Simulation summary

HSE06-D3(BJ)//r2SCAN+rVV10 run on amorphous HfO2 with 6.7×10¹⁴ OH/cm², reaction O-H* + SiMe2(C2H4CF3)(NMe2) → O-SiMe2(C2H4CF3)* + HNMe2 (SiMe2(C2H4CF3)(NMe2) = (dimethylamino)dimethyl(3,3,3-trifluoropropyl)silane), 1.19 nm² supercell (remark: r2SCAN+rVV10 missed its lab check on barriers; a higher saddle may lie on the way; one patch of a glass that a learned potential made) finished: activation energy from the adsorbed state = 0.96 eV, E_TS relative to the separated reactants = -0.47 eV
rev-vdW-DF2//r2SCAN+rVV10 run on TiN (100), bare, reaction [C2H5S2]* + MoCl5 → Cl* + [C2H5S2]MoCl4* at a full inhibitor layer of 1,2-ethanedithiol (bound by ethanedithiol → C2H5S2* + ½ H2; 3.4 per nm²), 1.78 nm² supercell (remark: not checked against measurements; the reference layer relaxed to a lower form) finished: E_TS relative to the separated reactants = -0.72 eV, ΔE, separated reactants → adsorbed products = -1.42 eV
r2SCAN+rVV10 run on clean W(110) surface, Mo(C6H6)2 adsorbed on a full inhibitor layer of aniline (bound by aniline → C6H6N* + ½ H2; 2.7 per nm²), 1.48 nm² supercell finished: minimum molecule–inhibitor H–H distance = 2.03 angstrom, z(Mo, precursor) − z(top heavy atom, undisturbed layer) = 1.4 angstrom, adsorbate net charge from Bader analysis = 0.04 e
r2SCAN+rVV10 run on Ru(0001), with a quarter layer of O in hcp hollows (2×2), reaction HfCl4 → HfCl3* + Cl* at a full inhibitor layer of (dimethylamino)trimethylsilane (bound by SiMe3(NMe2) → SiC3H9* + C2H6N*; 1.1 per nm²), 1.76 nm² cell finished: reacting Hf-Cl distance at the transition state = 3.20 angstrom, reacting Hf-O distance at the transition state = 2.01 angstrom, reacting Cl-Ru distance at the transition state = 2.91 angstrom
transition-state theory on HSE06-D3(BJ)//r2SCAN+rVV10 run on β-phase Si3N4 (0001) facet with areal densities [Si-H] = 6.0 nm⁻² and [NH] = 6.0 nm⁻², reaction Si-H* + Ru(EtCp)2 → Si-Ru(EtCp)* + EtCpH (Ru(EtCp)2 = bis(ethylcyclopentadienyl)ruthenium), at a gas pressure of 10 Pa, in a 1.50 nm² simulation cell (remark: r2SCAN+rVV10 missed its lab check on sticking probabilities) finished: k_B T² d ln k/dT for the reaction from the adsorbed state at 250 °C = 2.81 eV, lg(k/s⁻¹) for the reaction starting from the adsorbed state, 250 °C = -14.5, log10 of the reverse rate constant in s⁻¹ at 250 °C = 7.4, decadic logarithm of the reaction probability per incident molecule at 250 °C = -23.9
optB88-vdW//r2SCAN+rVV10 run on clean Cu(111) surface, reaction HfCl4 → HfCl3* + Cl* at a full inhibitor layer of 1-hexene (bound by BuCHCH2 → C6H11* + ½ H2; 2.7 per nm²), less one molecule per cell,, 1.48 nm² supercell (remark: not checked against measurements; the inhibitors move aside, over an unknown barrier) finished: E_TS relative to the separated reactants = -1.12 eV, activation energy from the adsorbed state = 0.21 eV, increase in TS energy caused by the inhibitor, relative to the uninhibited surface, each at its best site = -0.42 eV, ΔE, separated reactants → adsorbed products = -1.10 eV
transition-state theory on r2SCAN+rVV10 run on amorphous SiO2 with 4.1 Si-CH3 per nm², (1-ethyl-1,4-cyclohexadiene)(ethylbenzene)ruthenium adsorbed, 1.45 nm² cell, gas at 10 Pa (remark: not checked against measurements; one patch of a glass that a learned potential made; the slab may have a lower form) finished: log10 of the equilibrium fractional coverage by the intact molecule at 250 °C, ignoring reactions = -8.3